First-principles data

crystal & case & theory & remark & reactant complex energy with respect to the isolated molecule and the empty glass [eV] \\
\hline
amorphous Si4O5N2 & reaction Si-O + NH3 → Si-NH2 + H-O of one molecule with one Si-O bond, at one 1.67 Å bond picked for a low transition state and for a low product, with the attacked Si bonded to 3 O and 1 N, and the leaving O to 2 Si at an angle of 91° to the bond & r2SCAN+rVV10 & not checked against measurements; a learned potential made the glass; other bonds change too; the molecule is no longer intact at the start & -0.62 \\
hydrogenated amorphous silicon carbide (a-SiC:H, 42 at.% H, Si$_{40}$C$_{44}$H$_{60}$ cell) & reaction Si-CH3 + H2O → Si-OH + CH4 of one molecule with one Si-CH3 bond, for cleavage of one typical 1.88 Å bond between the attacked Si center with 1 H and 3 C ligands and a leaving C connected to 3 H and 1 Si at 109, 111 and 115 degrees to that bond & PBE0-D3(BJ) on r2SCAN+rVV10 geometries & not checked against measurements; the glass is a bond-switching model & 0.03 \\
organosilica glass (SiCOH) with Si:CH3 = 3:1 (model composition Si$_{30}$C$_{10}$O$_{55}$H$_{30}$) & reaction Si-O + HF → Si-F + H-O of one molecule with one Si-O bond, for cleavage of one 1.63 Å bond selected for a low transition-state energy, where the attacked Si has 4 O neighbors and the departing O has 2 Si neighbors, with an Si–O–Si angle of 127° & r2SCAN on r2SCAN+rVV10 geometries & not checked against measurements; the glass is a bond-switching model & -0.45 \\
Si-rich a-SiN:H with 13 at.% H (Si$_{52}$N$_{56}$H$_{16}$ model) & reaction Si-H + HF → Si-F + H2 of one molecule with one Si-H bond, single representative site, d(Si–H) = 1.48 Å, attacked Si coordination: 1 H + 3 N, leaving H coordination: 1 Si & r2SCAN+rVV10 & not checked against measurements; the glass is a bond-switching model & -0.47 \\
amorphous-phase Ta$_2$O$_5$ & reaction Ta-O + HF → Ta-F + H-O of one molecule with one Ta-O bond, single typical site: bond length 2.07 Å, Ta under attack with 6 O neighbors, departing O with 3 Ta neighbors and angles to the bond of 106° and 106° & rev-vdW-DF2 on r2SCAN+rVV10 geometries & not checked against measurements; a learned potential made the glass; the search is unsure in glasses with a metal & -0.10 \\
amorphous As2Se3 & reaction As-Se + H2O → As-OH + H-Se of one molecule with one As-Se bond, at one 2.52 Å bond picked for a low transition state, with the attacked As bonded to 3 Se, and the leaving Se to 2 As at an angle of 87° to the bond & r2SCAN+rVV10 & not checked against measurements; a learned potential made the glass; includes a lasting rearrangement of the glass & -0.17 \\
a-SiCN:H with 21 at.% H (modeled as Si$_{46}$N$_{32}$C$_{26}$H$_{28}$) & reaction Si-C + HF → Si-F + H-C of one molecule with one Si-C bond, for cleavage of one typical Si–C bond of length 1.88 Å, Si center bound to 4 C, departing C bound to 1 H and 3 Si, angles at C of 92°, 113° and 137° to the bond & r2SCAN+rVV10 & not checked against measurements; the glass is a bond-switching model; this glass's gap and easiest reactions may be those of defects & -0.14 \\
amorphous Zn2SiO4 & reaction Si-O + HF → Si-F + H-O of one molecule with one Si-O bond, at one 1.6 Å bond picked for a low transition state, with the attacked Si bonded to 4 O, and the leaving O to 1 Si and 1 Zn at an angle of 109° to the bond & PBE0-D3(BJ) on r2SCAN+rVV10 geometries & not checked against measurements; a learned potential made the glass; other bonds change too; the search is unsure in glasses with a metal; the molecule is no longer intact at the start & -1.13 \\